Relaxed structures from a DFT study of Mn substituting for Mo at the coincidence interface of tetragonal MoSi2(110) with Ti-terminated TiN(111)

They can include metastable forms and reference structures, such as a clean host or a free molecule. Learned potentials proposed many of the starting structures, and made any amorphous part.

A periodic cell (MnMo23N27Si48Ti36, net moment 1.7 μB), relaxed in r2SCAN with the first 30 atoms held:
135
Lattice="9.0347 0 0 4.4959 7.8367 0 1.122 0.6498 23.1592" pbc="T T T"
N 4.575 0.824 18.735
N 7.619 0.826 18.731
N 10.599 6.022 18.735
N 1.582 0.815 18.808
N 3.077 3.427 18.798
N 6.093 3.426 18.796
N 9.101 3.43 18.808
N 4.576 6.045 18.796
N 7.597 6.046 18.795
Ti 10.593 7.781 19.708
Ti 4.598 2.538 19.904
Ti 7.581 2.529 19.942
Ti 9.111 5.201 19.949
Ti 12.098 5.189 19.904
Ti 7.618 7.779 19.949
Ti 13.574 7.781 19.942
Ti 10.602 2.553 20.034
Ti 6.102 5.18 20.008
Si 3.794 1.314 22.154
Si 8.425 1.292 22.162
Si 6.063 2.586 22.18
Si 10.635 5.101 22.154
Si 12.868 6.437 22.18
Si 8.304 6.455 22.191
Mo 10.596 7.782 22.228
Mo 3.839 3.869 22.322
Mo 8.341 3.868 22.303
Mo 6.079 7.775 22.303
Si 10.629 2.568 22.502
Si 6.068 5.16 22.481
Mo 3.845 1.248 1.345
Mo 10.604 5.178 1.345
Si 8.358 6.486 1.304
Si 10.59 7.778 1.298
Mo 8.345 1.245 1.386
Si 1.606 2.575 1.421
Si 6.102 2.561 1.352
Si 3.814 3.854 1.413
Si 8.348 3.867 1.351
Mo 6.106 5.181 1.383
Si 3.831 6.482 1.352
Si 6.082 7.78 1.351
Si 2.732 0.602 3.625
Si 7.233 0.601 3.634
Si 4.958 1.892 3.623
Si 9.47 1.897 3.639
Mo 2.709 3.213 3.639
Mo 7.225 3.211 3.633
Si 4.982 4.53 3.645
Si 9.491 4.533 3.625
Si 7.211 5.821 3.639
Si 11.717 5.822 3.623
Mo 4.954 7.132 3.633
Mo 9.471 7.13 3.621
Mo 3.841 1.254 5.894
Mo 8.357 1.251 5.89
Si 6.106 2.57 5.905
Si 10.632 2.569 5.896
Si 3.833 3.864 5.899
Si 8.336 3.863 5.903
Mo 6.091 5.172 5.901
Mo 10.608 5.17 5.894
Si 8.352 6.481 5.89
Si 12.877 6.48 5.904
Si 6.073 7.77 5.903
Si 10.578 7.77 5.889
Si 7.249 0.609 8.123
Si 9.463 1.891 8.115
Si 2.717 0.595 8.181
Si 4.968 1.905 8.181
Mo 2.73 3.224 8.15
Mo 7.226 3.209 8.171
Si 4.983 4.529 8.216
Si 9.478 4.522 8.181
Si 7.195 5.81 8.214
Si 11.734 5.822 8.181
Mo 4.954 7.132 8.17
Mo 9.448 7.116 8.152
Si 10.596 2.546 10.194
Si 10.614 7.79 10.213
Mn 6.085 5.168 10.273
Mo 3.848 1.246 10.386
Mo 8.35 1.246 10.37
Mo 10.605 5.177 10.386
Si 6.125 2.605 10.523
Si 3.81 3.849 10.519
Si 8.353 3.828 10.54
Si 8.317 6.46 10.507
Si 12.917 6.477 10.523
Si 6.052 7.799 10.54
Ti 4.593 2.571 12.745
Ti 10.623 2.565 12.659
Ti 9.087 5.168 12.742
Ti 12.123 5.168 12.745
Ti 7.577 7.775 12.742
Ti 10.584 7.775 12.682
Ti 7.605 2.564 12.782
Ti 6.093 5.175 12.786
Ti 13.616 7.785 12.782
N 3.086 1.686 13.884
N 6.095 1.695 13.88
N 9.114 1.692 13.895
N 4.591 4.304 13.903
N 7.593 4.304 13.908
N 10.606 4.302 13.884
N 6.085 6.909 13.908
N 9.086 6.908 13.881
N 12.111 6.908 13.881
Ti 1.581 0.819 15.095
Ti 4.6 0.816 15.054
Ti 7.597 0.813 15.068
Ti 3.083 3.431 15.084
Ti 6.088 3.429 15.108
Ti 9.105 3.429 15.094
Ti 4.576 6.038 15.108
Ti 7.592 6.043 15.106
Ti 10.604 6.048 15.054
N 4.576 2.564 16.333
N 7.613 2.565 16.336
N 10.612 2.559 16.337
N 9.1 5.159 16.335
N 12.108 5.157 16.333
N 7.575 7.79 16.335
N 10.594 7.781 16.301
N 13.621 7.791 16.337
N 6.091 5.173 16.359
Ti 6.1 1.706 17.541
Ti 9.075 6.901 17.541
Ti 12.122 6.907 17.541
Ti 3.087 1.689 17.578
Ti 9.105 1.686 17.588
Ti 4.594 4.306 17.613
Ti 7.589 4.3 17.628
Ti 10.609 4.301 17.578
Ti 6.08 6.907 17.628

A periodic cell (MnMo23N27Si48Ti36, net moment 1.2 μB), relaxed in r2SCAN with the first 30 atoms held:
135
Lattice="9.0347 0 0 4.4959 7.8367 0 1.122 0.6498 23.1592" pbc="T T T"
N 4.575 0.824 18.735
N 7.619 0.826 18.731
N 10.599 6.022 18.735
N 1.582 0.815 18.808
N 3.077 3.427 18.798
N 6.093 3.426 18.796
N 9.101 3.43 18.808
N 4.576 6.045 18.796
N 7.597 6.046 18.795
Ti 10.593 7.781 19.708
Ti 4.598 2.538 19.904
Ti 7.581 2.529 19.942
Ti 9.111 5.201 19.949
Ti 12.098 5.189 19.904
Ti 7.618 7.779 19.949
Ti 13.574 7.781 19.942
Ti 10.602 2.553 20.034
Ti 6.102 5.18 20.008
Si 3.794 1.314 22.154
Si 8.425 1.292 22.162
Si 6.063 2.586 22.18
Si 10.635 5.101 22.154
Si 12.868 6.437 22.18
Si 8.304 6.455 22.191
Mo 10.596 7.782 22.228
Mo 3.839 3.869 22.322
Mo 8.341 3.868 22.303
Mo 6.079 7.775 22.303
Si 10.629 2.568 22.502
Si 6.068 5.16 22.481
Mo 3.845 1.247 1.346
Mo 10.604 5.176 1.346
Si 8.358 6.484 1.302
Si 10.59 7.777 1.296
Mo 8.345 1.244 1.386
Si 1.607 2.574 1.42
Si 6.103 2.56 1.352
Si 3.815 3.853 1.412
Si 8.348 3.866 1.351
Mo 6.106 5.18 1.384
Si 3.832 6.481 1.352
Si 6.081 7.778 1.351
Si 2.733 0.599 3.624
Si 7.234 0.598 3.63
Si 4.959 1.889 3.622
Si 9.47 1.894 3.636
Mo 2.71 3.21 3.639
Mo 7.226 3.209 3.636
Si 4.984 4.528 3.646
Si 9.491 4.53 3.625
Si 7.21 5.817 3.64
Si 11.717 5.819 3.623
Mo 4.954 7.128 3.636
Mo 9.471 7.127 3.621
Mo 3.842 1.249 5.896
Mo 8.357 1.247 5.889
Si 6.112 2.57 5.907
Si 10.63 2.564 5.887
Si 3.835 3.86 5.894
Si 8.337 3.86 5.911
Mo 6.092 5.167 5.908
Mo 10.608 5.165 5.897
Si 8.352 6.476 5.884
Si 12.878 6.473 5.912
Si 6.07 7.762 5.903
Si 10.581 7.767 5.878
Si 7.247 0.607 8.114
Si 9.465 1.881 8.104
Mo 2.725 3.21 8.133
Mo 9.455 7.119 8.134
Si 2.716 0.591 8.173
Si 4.97 1.9 8.175
Mo 7.235 3.219 8.195
Si 4.97 4.513 8.23
Si 9.501 4.524 8.198
Si 7.21 5.814 8.223
Si 11.712 5.806 8.196
Mo 4.947 7.111 8.193
Si 10.596 2.557 10.171
Si 10.621 7.744 10.197
Mn 10.608 5.168 10.309
Mo 3.848 1.24 10.37
Mo 8.35 1.238 10.355
Mo 6.091 5.165 10.448
Si 6.125 2.522 10.505
Si 3.711 3.833 10.515
Si 8.436 3.808 10.529
Si 8.427 6.472 10.48
Si 12.822 6.493 10.498
Si 6.052 7.842 10.525
Ti 10.62 2.544 12.64
Ti 4.598 2.592 12.722
Ti 9.072 5.178 12.707
Ti 12.14 5.175 12.713
Ti 7.58 7.742 12.714
Ti 10.583 7.807 12.669
Ti 7.592 2.581 12.768
Ti 13.618 7.758 12.766
Ti 6.089 5.173 12.967
N 10.606 4.295 13.838
N 3.085 1.684 13.863
N 6.092 1.697 13.882
N 9.112 1.688 13.874
N 4.56 4.297 13.93
N 7.619 4.298 13.93
N 6.085 6.932 13.938
N 9.09 6.911 13.873
N 12.102 6.912 13.873
Ti 4.596 0.817 15.039
Ti 10.604 6.046 15.03
Ti 1.58 0.817 15.092
Ti 7.6 0.812 15.056
Ti 3.079 3.443 15.078
Ti 6.086 3.414 15.129
Ti 9.104 3.437 15.09
Ti 4.559 6.046 15.13
Ti 7.609 6.052 15.127
N 4.569 2.56 16.331
N 7.618 2.561 16.334
N 10.611 2.559 16.334
N 9.109 5.158 16.332
N 12.098 5.156 16.331
N 7.577 7.798 16.335
N 10.593 7.783 16.294
N 13.619 7.8 16.337
N 6.091 5.174 16.376
Ti 6.1 1.705 17.54
Ti 9.076 6.901 17.539
Ti 12.12 6.907 17.536
Ti 3.087 1.69 17.576
Ti 9.104 1.687 17.588
Ti 4.592 4.305 17.616
Ti 7.589 4.3 17.631
Ti 10.608 4.301 17.576
Ti 6.079 6.908 17.631

A periodic cell (MnMo23N27Si48Ti36, net moment 0.3 μB), relaxed in r2SCAN with the first 30 atoms held:
135
Lattice="9.0347 0 0 4.4959 7.8367 0 1.122 0.6498 23.1592" pbc="T T T"
N 4.575 0.824 18.735
N 7.619 0.826 18.731
N 10.599 6.022 18.735
N 1.582 0.815 18.808
N 3.077 3.427 18.798
N 6.093 3.426 18.796
N 9.101 3.43 18.808
N 4.576 6.045 18.796
N 7.597 6.046 18.795
Ti 10.593 7.781 19.708
Ti 4.598 2.538 19.904
Ti 7.581 2.529 19.942
Ti 9.111 5.201 19.949
Ti 12.098 5.189 19.904
Ti 7.618 7.779 19.949
Ti 13.574 7.781 19.942
Ti 10.602 2.553 20.034
Ti 6.102 5.18 20.008
Si 3.794 1.314 22.154
Si 8.425 1.292 22.162
Si 6.063 2.586 22.18
Si 10.635 5.101 22.154
Si 12.868 6.437 22.18
Si 8.304 6.455 22.191
Mo 10.596 7.782 22.228
Mo 3.839 3.869 22.322
Mo 8.341 3.868 22.303
Mo 6.079 7.775 22.303
Si 10.629 2.568 22.502
Si 6.068 5.16 22.481
Mo 3.847 1.249 1.348
Mo 10.606 5.179 1.348
Si 8.36 6.487 1.303
Si 10.591 7.779 1.296
Mo 8.347 1.247 1.388
Si 1.608 2.577 1.42
Si 6.104 2.562 1.352
Si 3.816 3.855 1.413
Si 8.349 3.868 1.35
Mo 6.107 5.182 1.385
Si 3.833 6.483 1.352
Si 6.083 7.781 1.35
Si 2.736 0.605 3.624
Si 7.237 0.603 3.632
Si 4.961 1.894 3.622
Si 9.473 1.899 3.637
Mo 2.712 3.216 3.642
Mo 7.228 3.214 3.636
Si 4.987 4.533 3.647
Si 9.494 4.536 3.624
Si 7.214 5.823 3.641
Si 11.72 5.824 3.621
Mo 4.958 7.133 3.636
Mo 9.475 7.133 3.624
Mo 3.846 1.257 5.897
Mo 8.362 1.255 5.895
Si 6.113 2.575 5.905
Si 10.633 2.571 5.894
Si 3.836 3.867 5.897
Si 8.339 3.866 5.903
Mo 6.096 5.176 5.913
Mo 10.612 5.174 5.897
Si 8.359 6.486 5.891
Si 12.884 6.484 5.905
Si 6.076 7.773 5.903
Si 10.585 7.776 5.886
Si 7.273 0.624 8.134
Si 9.452 1.886 8.124
Mo 2.721 3.221 8.145
Si 2.725 0.6 8.174
Si 4.97 1.91 8.173
Mo 7.231 3.215 8.19
Si 4.977 4.528 8.233
Si 9.484 4.528 8.174
Si 7.21 5.821 8.23
Si 11.738 5.824 8.173
Mo 4.96 7.135 8.19
Mo 9.47 7.13 8.151
Si 10.586 2.543 10.175
Si 10.65 7.813 10.203
Mn 8.359 1.253 10.257
Mo 3.852 1.251 10.37
Mo 10.61 5.182 10.37
Si 6.178 2.495 10.492
Si 8.411 3.74 10.52
Si 3.775 3.831 10.514
Mo 6.091 5.172 10.452
Si 8.382 6.5 10.49
Si 12.847 6.581 10.493
Si 6.002 7.897 10.52
Ti 10.627 2.568 12.635
Ti 4.619 2.589 12.72
Ti 9.063 5.165 12.716
Ti 12.151 5.183 12.72
Ti 7.563 7.756 12.715
Ti 10.565 7.765 12.67
Ti 7.585 2.575 12.755
Ti 13.615 7.764 12.756
Ti 6.088 5.173 12.969
N 9.113 1.691 13.85
N 3.086 1.689 13.861
N 6.092 1.686 13.876
N 4.566 4.29 13.94
N 7.611 4.284 13.928
N 10.608 4.301 13.86
N 6.076 6.936 13.928
N 9.083 6.906 13.878
N 12.101 6.91 13.877
Ti 4.595 0.82 15.037
Ti 7.595 0.812 15.049
Ti 10.605 6.042 15.037
Ti 1.569 0.813 15.09
Ti 3.081 3.431 15.082
Ti 6.088 3.411 15.128
Ti 9.094 3.422 15.09
Ti 4.561 6.047 15.128
Ti 7.605 6.051 15.128
N 4.568 2.557 16.333
N 7.618 2.557 16.334
N 10.61 2.558 16.333
N 9.105 5.155 16.331
N 12.098 5.154 16.333
N 7.574 7.797 16.331
N 10.59 7.779 16.292
N 13.616 7.8 16.334
N 6.09 5.173 16.376
Ti 6.1 1.704 17.537
Ti 9.076 6.902 17.54
Ti 12.121 6.908 17.537
Ti 3.085 1.687 17.576
Ti 9.106 1.686 17.587
Ti 4.592 4.305 17.616
Ti 7.589 4.3 17.63
Ti 10.606 4.301 17.576
Ti 6.079 6.907 17.63

A periodic cell (MnMo23N27Si48Ti36), relaxed in r2SCAN with the first 30 atoms held:
135
Lattice="9.0347 0 0 4.4959 7.8367 0 1.122 0.6498 23.1592" pbc="T T T"
N 4.575 0.824 18.735
N 7.619 0.826 18.731
N 10.599 6.022 18.735
N 1.582 0.815 18.808
N 3.077 3.427 18.798
N 6.093 3.426 18.796
N 9.101 3.43 18.808
N 4.576 6.045 18.796
N 7.597 6.046 18.795
Ti 10.593 7.781 19.708
Ti 4.598 2.538 19.904
Ti 7.581 2.529 19.942
Ti 9.111 5.201 19.949
Ti 12.098 5.189 19.904
Ti 7.618 7.779 19.949
Ti 13.574 7.781 19.942
Ti 10.602 2.553 20.034
Ti 6.102 5.18 20.008
Si 3.794 1.314 22.154
Si 8.425 1.292 22.162
Si 6.063 2.586 22.18
Si 10.635 5.101 22.154
Si 12.868 6.437 22.18
Si 8.304 6.455 22.191
Mo 10.596 7.782 22.228
Mo 3.839 3.869 22.322
Mo 8.341 3.868 22.303
Mo 6.079 7.775 22.303
Si 10.629 2.568 22.502
Si 6.068 5.16 22.481
Mo 3.844 1.246 1.349
Si 6.1 2.561 1.35
Si 8.345 3.866 1.349
Mo 10.601 5.178 1.349
Si 3.83 6.481 1.35
Si 8.356 6.485 1.301
Si 6.079 7.779 1.349
Si 10.588 7.777 1.294
Mo 8.344 1.246 1.389
Si 1.606 2.576 1.421
Si 3.811 3.853 1.414
Mo 6.102 5.18 1.388
Si 2.727 0.602 3.62
Si 7.23 0.6 3.627
Si 4.952 1.892 3.619
Si 9.469 1.897 3.64
Mo 2.705 3.212 3.647
Mo 7.22 3.21 3.637
Si 9.487 4.53 3.62
Si 7.203 5.818 3.639
Si 11.713 5.818 3.618
Mo 4.95 7.13 3.637
Mo 9.466 7.128 3.631
Si 4.976 4.527 3.653
Mo 3.828 1.263 5.905
Mo 8.358 1.253 5.889
Si 6.1 2.572 5.898
Si 10.641 2.576 5.921
Si 3.813 3.854 5.937
Si 8.328 3.862 5.896
Mo 6.076 5.165 5.913
Mo 10.608 5.156 5.905
Si 8.345 6.478 5.888
Si 12.874 6.476 5.898
Si 6.066 7.766 5.896
Si 10.573 7.769 5.88
Si 7.242 0.607 8.104
Si 9.455 1.889 8.087
Mn 2.708 3.214 8.107
Mo 9.451 7.12 8.13
Si 2.711 0.622 8.16
Si 4.932 1.922 8.158
Mo 7.213 3.218 8.169
Si 4.937 4.505 8.227
Si 9.496 4.507 8.16
Si 7.2 5.816 8.217
Si 11.729 5.786 8.158
Mo 4.953 7.119 8.169
Si 10.635 2.573 10.084
Si 10.615 7.794 10.186
Mo 3.837 1.269 10.337
Mo 8.36 1.255 10.325
Mo 10.618 5.161 10.337
Mo 6.071 5.161 10.43
Si 6.125 2.527 10.497
Si 3.755 3.821 10.52
Si 8.407 3.795 10.527
Si 8.38 6.499 10.477
Si 12.848 6.52 10.497
Si 6.047 7.868 10.527
Ti 10.628 2.569 12.594
Ti 4.611 2.593 12.733
Ti 9.069 5.175 12.721
Ti 12.15 5.174 12.734
Ti 7.574 7.757 12.721
Ti 10.582 7.775 12.656
Ti 7.594 2.58 12.766
Ti 13.624 7.769 12.766
Ti 6.094 5.176 12.957
N 3.087 1.689 13.853
N 6.098 1.691 13.877
N 9.118 1.694 13.864
N 4.572 4.294 13.937
N 7.617 4.295 13.931
N 10.609 4.302 13.853
N 6.088 6.935 13.931
N 9.091 6.911 13.877
N 12.109 6.913 13.877
Ti 4.602 0.82 15.037
Ti 10.608 6.048 15.037
Ti 1.583 0.82 15.089
Ti 7.598 0.814 15.052
Ti 3.081 3.43 15.079
Ti 6.091 3.418 15.13
Ti 9.107 3.43 15.089
Ti 4.569 6.047 15.13
Ti 7.609 6.053 15.127
N 4.571 2.559 16.331
N 7.62 2.56 16.334
N 10.613 2.56 16.333
N 9.109 5.157 16.332
N 12.101 5.156 16.331
N 7.578 7.799 16.332
N 10.594 7.782 16.292
N 13.62 7.801 16.334
N 6.093 5.175 16.376
Ti 6.101 1.704 17.539
Ti 9.077 6.902 17.539
Ti 12.121 6.909 17.539
Ti 3.087 1.689 17.575
Ti 9.107 1.687 17.585
Ti 4.593 4.305 17.616
Ti 7.59 4.3 17.631
Ti 10.609 4.301 17.575
Ti 6.08 6.908 17.631

A periodic cell (MnMo23N27Si48Ti36), relaxed in r2SCAN with the first 30 atoms held:
135
Lattice="9.0347 0 0 4.4959 7.8367 0 1.122 0.6498 23.1592" pbc="T T T"
N 4.575 0.824 18.735
N 7.619 0.826 18.731
N 10.599 6.022 18.735
N 1.582 0.815 18.808
N 3.077 3.427 18.798
N 6.093 3.426 18.796
N 9.101 3.43 18.808
N 4.576 6.045 18.796
N 7.597 6.046 18.795
Ti 10.593 7.781 19.708
Ti 4.598 2.538 19.904
Ti 7.581 2.529 19.942
Ti 9.111 5.201 19.949
Ti 12.098 5.189 19.904
Ti 7.618 7.779 19.949
Ti 13.574 7.781 19.942
Ti 10.602 2.553 20.034
Ti 6.102 5.18 20.008
Si 3.794 1.314 22.154
Si 8.425 1.292 22.162
Si 6.063 2.586 22.18
Si 10.635 5.101 22.154
Si 12.868 6.437 22.18
Si 8.304 6.455 22.191
Mo 10.596 7.782 22.228
Mo 3.839 3.869 22.322
Mo 8.341 3.868 22.303
Mo 6.079 7.775 22.303
Si 10.629 2.568 22.502
Si 6.068 5.16 22.481
Mo 3.846 1.251 1.349
Si 6.104 2.562 1.35
Si 8.348 3.869 1.348
Mo 10.606 5.178 1.349
Si 3.833 6.484 1.35
Si 8.36 6.488 1.304
Si 6.082 7.781 1.348
Si 10.589 7.779 1.297
Mo 8.345 1.246 1.39
Si 1.608 2.577 1.419
Si 3.815 3.855 1.412
Mo 6.107 5.183 1.387
Si 2.735 0.603 3.62
Si 7.231 0.602 3.634
Si 4.961 1.893 3.618
Si 9.47 1.899 3.632
Mo 2.711 3.216 3.648
Mo 7.226 3.214 3.636
Si 4.988 4.535 3.645
Si 9.491 4.538 3.62
Si 7.215 5.825 3.646
Si 11.717 5.826 3.618
Mo 4.956 7.134 3.637
Mo 9.472 7.132 3.63
Mo 3.85 1.246 5.904
Mo 8.352 1.251 5.889
Si 6.109 2.577 5.898
Si 10.632 2.572 5.889
Si 3.836 3.869 5.897
Si 8.336 3.869 5.896
Mo 6.101 5.181 5.913
Mo 10.603 5.186 5.904
Si 8.367 6.493 5.925
Si 12.882 6.483 5.898
Si 6.075 7.772 5.896
Si 10.565 7.766 5.91
Si 7.249 0.613 8.093
Si 9.464 1.896 8.095
Mo 2.721 3.223 8.127
Mn 9.464 7.129 8.11
Si 2.747 0.582 8.159
Si 4.966 1.881 8.159
Mo 7.22 3.224 8.169
Si 4.969 4.526 8.223
Si 9.478 4.56 8.159
Si 7.232 5.836 8.22
Si 11.709 5.839 8.159
Mo 4.961 7.126 8.169
Si 10.572 7.772 10.107
Si 10.587 2.548 10.162
Mo 3.85 1.229 10.337
Mo 8.333 1.242 10.326
Mo 10.587 5.196 10.337
Mo 6.099 5.18 10.429
Si 6.122 2.522 10.5
Si 3.753 3.821 10.506
Si 8.394 3.801 10.524
Si 8.384 6.503 10.486
Si 12.838 6.523 10.501
Si 6.045 7.858 10.524
Ti 10.619 2.564 12.626
Ti 10.576 7.771 12.623
Ti 4.605 2.585 12.726
Ti 9.061 5.174 12.731
Ti 12.141 5.173 12.726
Ti 7.568 7.75 12.73
Ti 7.583 2.574 12.766
Ti 13.614 7.763 12.766
Ti 6.088 5.173 12.956
N 3.084 1.685 13.856
N 6.091 1.685 13.873
N 9.108 1.688 13.868
N 4.566 4.29 13.933
N 7.608 4.29 13.934
N 10.604 4.301 13.856
N 6.08 6.93 13.934
N 9.087 6.909 13.874
N 12.1 6.91 13.874
Ti 4.599 0.815 15.035
Ti 7.59 0.809 15.049
Ti 10.602 6.048 15.035
Ti 1.576 0.815 15.094
Ti 3.079 3.429 15.08
Ti 6.085 3.415 15.128
Ti 9.099 3.427 15.093
Ti 4.563 6.043 15.128
Ti 7.603 6.05 15.129
N 4.568 2.557 16.331
N 7.616 2.557 16.334
N 10.61 2.558 16.334
N 9.106 5.156 16.333
N 12.098 5.154 16.331
N 7.576 7.797 16.333
N 10.591 7.78 16.291
N 13.616 7.798 16.334
N 6.089 5.172 16.376
Ti 6.099 1.703 17.538
Ti 9.075 6.902 17.54
Ti 12.12 6.908 17.538
Ti 3.085 1.688 17.576
Ti 9.105 1.686 17.586
Ti 4.591 4.305 17.616
Ti 7.588 4.3 17.631
Ti 10.608 4.301 17.575
Ti 6.079 6.907 17.631

A periodic cell (MnMo23N27Si48Ti36), relaxed in r2SCAN with the first 30 atoms held:
135
Lattice="9.0347 0 0 4.4959 7.8367 0 1.122 0.6498 23.1592" pbc="T T T"
N 4.575 0.824 18.735
N 7.619 0.826 18.731
N 10.599 6.022 18.735
N 1.582 0.815 18.808
N 3.077 3.427 18.798
N 6.093 3.426 18.796
N 9.101 3.43 18.808
N 4.576 6.045 18.796
N 7.597 6.046 18.795
Ti 10.593 7.781 19.708
Ti 4.598 2.538 19.904
Ti 7.581 2.529 19.942
Ti 9.111 5.201 19.949
Ti 12.098 5.189 19.904
Ti 7.618 7.779 19.949
Ti 13.574 7.781 19.942
Ti 10.602 2.553 20.034
Ti 6.102 5.18 20.008
Si 3.794 1.314 22.154
Si 8.425 1.292 22.162
Si 6.063 2.586 22.18
Si 10.635 5.101 22.154
Si 12.868 6.437 22.18
Si 8.304 6.455 22.191
Mo 10.596 7.782 22.228
Mo 3.839 3.869 22.322
Mo 8.341 3.868 22.303
Mo 6.079 7.775 22.303
Si 10.629 2.568 22.502
Si 6.068 5.16 22.481
Mo 3.842 1.252 1.349
Si 6.1 2.565 1.35
Si 8.345 3.871 1.348
Mo 10.602 5.182 1.349
Si 8.356 6.49 1.3
Si 10.587 7.782 1.293
Mo 8.342 1.251 1.387
Si 1.605 2.58 1.417
Si 3.811 3.858 1.41
Mo 6.104 5.184 1.385
Si 3.83 6.487 1.351
Si 6.078 7.783 1.351
Si 2.725 0.609 3.625
Si 7.228 0.608 3.625
Si 4.951 1.899 3.619
Si 9.466 1.904 3.63
Mo 2.705 3.222 3.639
Mo 7.22 3.22 3.641
Si 4.978 4.541 3.641
Si 9.488 4.542 3.62
Si 7.205 5.831 3.635
Si 11.714 5.832 3.623
Mo 4.949 7.14 3.639
Mo 9.466 7.138 3.622
Mo 3.827 1.261 5.896
Mo 8.354 1.256 5.889
Si 6.101 2.584 5.905
Si 10.623 2.58 5.883
Si 3.827 3.876 5.886
Si 8.328 3.875 5.903
Mo 6.078 5.194 5.915
Mo 10.608 5.186 5.896
Si 8.345 6.492 5.878
Si 12.885 6.5 5.927
Si 6.051 7.775 5.925
Si 10.572 7.783 5.873
Si 7.273 0.602 8.098
Si 9.457 1.864 8.091
Mo 2.716 3.234 8.128
Mn 4.944 7.141 8.113
Mo 9.447 7.133 8.131
Si 2.688 0.594 8.165
Si 4.96 1.92 8.165
Mo 7.211 3.235 8.173
Si 9.469 4.533 8.165
Si 4.959 4.577 8.213
Si 11.747 5.844 8.161
Si 7.164 5.855 8.207
Si 10.585 2.556 10.163
Si 10.613 7.807 10.187
Mo 8.357 1.24 10.314
Mo 3.83 1.254 10.352
Mo 6.056 5.228 10.415
Mo 10.608 5.195 10.351
Si 6.124 2.549 10.493
Si 3.753 3.833 10.516
Si 8.387 3.81 10.516
Si 8.374 6.508 10.485
Si 12.848 6.53 10.474
Si 6.046 7.864 10.519
Ti 10.626 2.556 12.629
Ti 4.606 2.584 12.728
Ti 9.072 5.172 12.726
Ti 12.146 5.171 12.733
Ti 7.575 7.752 12.73
Ti 10.585 7.764 12.66
Ti 7.592 2.574 12.768
Ti 13.628 7.749 12.761
Ti 6.095 5.163 12.949
N 3.09 1.681 13.863
N 6.096 1.684 13.875
N 9.115 1.682 13.866
N 4.573 4.286 13.936
N 7.617 4.287 13.931
N 10.61 4.298 13.861
N 6.089 6.922 13.933
N 9.09 6.905 13.88
N 12.111 6.906 13.879
Ti 4.602 0.814 15.042
Ti 10.608 6.043 15.04
Ti 1.58 0.811 15.093
Ti 7.601 0.806 15.053
Ti 3.084 3.426 15.084
Ti 6.092 3.411 15.129
Ti 9.105 3.424 15.092
Ti 4.568 6.039 15.128
Ti 7.609 6.043 15.127
N 4.572 2.556 16.333
N 7.62 2.556 16.335
N 10.613 2.555 16.334
N 9.109 5.153 16.334
N 12.103 5.152 16.334
N 7.578 7.794 16.334
N 10.595 7.779 16.294
N 13.62 7.795 16.335
N 6.093 5.17 16.375
Ti 6.101 1.703 17.539
Ti 9.077 6.901 17.541
Ti 12.121 6.907 17.54
Ti 3.086 1.688 17.577
Ti 9.107 1.685 17.586
Ti 4.593 4.304 17.616
Ti 7.59 4.298 17.632
Ti 10.609 4.3 17.577
Ti 6.08 6.907 17.632
